Computed values

Within r²SCAN ΔSCF on r²SCAN+rVV10 geometries, a surface Hf atom (bonded to 6 O, and to Cl of the adsorbate; 1.4 Å below the adsorbate-free surface's top heavy atom) beside reacted HCl (split into Cl (on Hf) and H (on O)) on am-HfO2 with a surface OH concentration of 6.7 per nm² (θ = 0.84 nm⁻²) (remark: its lab check passed, but had no case like this; one small patch, and a learned potential made the glass; other products may be lower; less sure for a transition metal in a compound) is found to have a Hf 4f7/2 core-level shift with respect to the substrate line of 1.00 eV, a Hf 4f7/2 BE shift from the substrate line (initial-state part only) of 0.73 eV and a screening component of the substrate-referenced hafnium 4f7/2 binding-energy shift of 0.27 eV.